Crystal & System & Theory & Remark & Result \\
\hline
bare Ru(0001) & reaction FC6H4NH2 → C6H5FN* + H* (by N-H scission), 1.01 nm² cell & optB88-vdW//r²SCAN+rVV10 & not checked against measurements & annealed-surface reaction energy, separated reactants to adsorbed products -2.55 eV \\
a-Si₃N₄ surface bearing 4.3 NH₂ groups and 4.3 NH groups per nm² & reaction [C5H8O2]H* + RuO4 → [C5H8O2]ORuO2(OH)* at a full inhibitor layer of pivalic acid (bound by tBuCOOH + NH2* → C5H9O2* + NH3; 3.4 per nm²), in-plane cell area 1.16 nm² & optB88-vdW//r²SCAN+rVV10 & not checked against measurements; its edge-sharing tetrahedra may be unusually reactive; one patch of a glass that a learned potential made; the slab has a lower form & reaction energy from the separated reactants to the adsorbed products -0.84 eV \\
the reaction chain-C6* → CCCC* + C2* on Ni-terminated δ-Ni2Si(100) (axes b < a < c) & chain-C6: a chain of bare carbon atoms & rev-vdW-DF2 & not checked against measurements & energy of reaction with all species adsorbed separately 0.45 eV \\
clean (110) facet of Mo & reaction MoO2Cl2 → MoOCl2* + O* at a full inhibitor layer of acetylacetone (enol) (bound by Hacac → C5H7O2* + ½ H2; 3.3 per nm²), in-plane cell area 1.54 nm² & rev-vdW-DF2//r²SCAN+rVV10 & not checked against measurements; the inhibitors move aside, over an unknown barrier & reaction energy from the separated reactants to the adsorbed products -1.66 eV \\
H-covered Si0.75Ge0.25(001)-2×1, strained to the lattice of Si (−1.0%) & reaction H* + H* → H2(g) (recombinative desorption) at the two atoms of one dimer (Si-H and Ge-H), 2.36 nm² cell & ωB97M-V//r²SCAN+rVV10 & not checked against measurements; one random arrangement of the alloy; other bonds change too; the surface rearranged as it relaxed & overall reaction energy, products separated 1.96 eV; reaction energy ΔE before by-product desorption, products adsorbed 1.87 eV; energy required to desorb the gaseous product 0.09 eV \\
*Ti(N(CH₃)₂)2Cl₂ + *AlI₃ → *Ti(N(CH₃)₂)2Cl + *AlClI₃ on Al₃Ti(110) (Al-terminated) & - & r²SCAN+rVV10//rev-vdW-DF2 & this method puts whole depositions too far uphill; a bond is so stretched that an adsorbate may be little more than its pieces & energy of reaction with all species adsorbed separately 0.88 eV \\
stepped 4H-SiC(0001̄) surface with bilayer steps, H-terminated except at the reaction site & reaction SiH2(g) → SiH2* (addition to dangling bonds; the Si atom bridges the two sites) at an atom of a step's edge and a top atom bonded to it (bare Si and bare C), in-plane supercell area 2.62 nm² & RPBE//r²SCAN+rVV10 & not checked against measurements; a structure isn't fully relaxed & reaction energy from separated reactants to product -2.73 eV \\
elementary step *AlH₂(Me-amd) → *AlH₂ + *Me-amd on Ir(111) & Me-amd: N,N'-dimethylacetamidinate & RPBE//rev-vdW-DF2 & this method puts whole depositions too far uphill; a bond is so stretched that an adsorbate may be little more than its pieces & energy of reaction with all species adsorbed separately 1.16 eV \\